Simulation summary

| crystal | symmetry | system | theory | result | experiment |
|---|---|---|---|---|---|
| 24R-ZnS | R3m | +1.5% biaxial strain in the (11-20) plane | PBE | hole mass (harmonic mean over directions) 0.419 m_e; energy relative to the unstrained cell 3.352 meV/atom; mean in-plane stress, positive in tension 1.892 GPa | unstrained ZnS (wurtzite, P63mc): hole mass 0.6 m_e |
| AgNO3 | R-3c | - | r2SCAN | hole mass (harmonic mean over directions) 2.321 m_e | - |